With MS0, we obtain for tin replacing gallium (Sn(Ga)) in GaRh2BaAs [I4mm] (1 in 5) (remark: doubtful: it includes the strain energy of another functional's geometry) a substitution energy of 0.39 eV. With r2SCAN, we obtain for fluorine replacing sulfur (F(S)) (site 2 of 3) in V5S8 (pentavanadium octasulfide) [C2/m] (1 in 16) a substitution energy of -3.12 eV. With r2SCAN, we obtain for nitrogen replacing oxygen (N(O)) (2-fold site) in LiNbO3 (LN) [Pm] (1 in 18) a substitution energy of 5.30 eV. Calculations on Sb substituting for Si (next to 4 Ni, 2 Rh and 4 Si) in RhNiSi2 [P4mm] (1 in 16) with HSE06 yield a substitution energy of 1.23 eV. With r2SCAN+D3(BJ)-ATM, we obtain for Br substituting for S (site 2 of 3) in AlPS3Se [P1] (1 in 18) (remark: doubtful: it includes the strain energy of another functional's geometry) a substitution energy of 0.64 eV. Calculations on magnesium replacing niobium (Mg(Nb)) in Nb3Te [Pm-3n] (1 in 24) with r2SCAN yield a substitution energy of 1.56 eV. Calculations on cobalt replacing gallium (Co(Ga)) in cubic gallium(III) nitride (1 in 16) with HSE06 (remark: doubtful: it includes the strain energy of another functional's geometry) yield a substitution energy of 2.59 eV. With HSE06, we obtain for I substituting for Te in Ag2ZnSnS3Te [P1] (1 in 5) a substitution energy of 0.30 eV. With HSE06, we obtain for nickel replacing gold (Ni(Au)) (site 1 of 2) in InAu4Sb [P2/c] (1 in 16) (remark: doubtful: it includes the strain energy of another functional's geometry) a substitution energy of 0.14 eV. With PBEsol, we obtain for Bi substituting for Ta in TaPd [P4/nmm] (1 in 16) a substitution energy of 1.23 eV. Calculations on aluminum replacing cobalt (Al(Co)) (5-fold site) in Co2YGe2 [Cmme] (1 in 12) with PBEsol yield a substitution energy of 0.72 eV. Calculations on lanthanum replacing barium (La(Ba)) in BaSF [C2/m] (1 in 8) with HSE06 yield a substitution energy of -0.29 eV. Calculations on Hf substituting for La in LaAl3O6 [C2/c] (1 in 4) with r2SCAN yield a substitution energy of 3.39 eV. Calculations on palladium replacing gold (Pd(Au)) (site 2 of 5) in Au9Ti [C2/m] (1 in 27) with PBEsol yield a substitution energy of -0.41 eV. With r2SCAN, we obtain for sulfur replacing selenium (S(Se)) (6-fold site) in As8Se3 [R-3m] (1 in 12) (remark: doubtful: it includes the strain energy of another functional's geometry) a substitution energy of -0.03 eV. Calculations on a substitutional tungsten atom (W(Si)) in BC8 silicon (1 in 64) with PBEsol yield a substitution energy of 2.42 eV. With BEEF-vdW, we obtain for Ge substituting for Si in Pd4SiP [Fddd] (1 in 4) a substitution energy of 0.46 eV. Calculations on palladium replacing silver (Pd(Ag)) (13-fold site) in CuAg2 [P4/nmm] (1 in 16) with HSE06 yield a substitution energy of -0.60 eV. Calculations on antimony replacing tellurium (Sb(Te)) (site 2 of 8) in Cd7MgTe8 [R3m] (1 in 24) with HSE06 yield a substitution energy of 2.02 eV. Calculations on S substituting for O in Ba2SrRuO6 [R-3] (1 in 18) with HSE06 (remark: not the ground state) yield a substitution energy of 1.89 eV. Calculations on gallium replacing aluminum (Ga(Al)) in AlPt7 [Fm-3m] (1 in 4) with r2SCAN yield a substitution energy of 0.93 eV. With HSE06, we obtain for cadmium replacing zinc (Cd(Zn)) in stannite-type copper zinc tin sulfide (1 in 4) (remark: doubtful: it includes the strain energy of another functional's geometry) a substitution energy of 0.48 eV. Calculations on ruthenium replacing tin (Ru(Sn)) in perovskite barium tin oxide (1 in 8) with r2SCAN (remark: doubtful: the run may have ended in a false, metastable or unconverged electronic or spin state) yield a substitution energy of 2.86 eV. With PET-MAD-S 1.6 (machine-learned potential), we obtain for bismuth replacing tellurium (Bi(Te)) (site 4 of 7) in ZnHg4Cd2Te7 [Cm] (1 in 21) a substitution energy of 1.83 eV.